Calculated properties

* In2Au5 (space group No. 15), (1 0 0) surface, 13.1 Å slab: DFT (PBEsol) work function Φ 4.59 eV
* body-centered tetragonal elemental gallium, (1 1 0) surface, 10.0 Å slab: hybrid DFT (HSE06) work function Φ 4.35 eV [expt.: Ga (orthorhombic, Cmce): work function = 4.2 eV]
* NiPtFe, (100) surface slab, slab thickness of about 8 Å, surface indexed in the ordered cell: MS-PBEl work function Φ 4.88 eV
* MnTa4 (space group No. 87), (1 0 1) surface, 8.6 Å slab: DFT (PBEsol) work function Φ 3.67 eV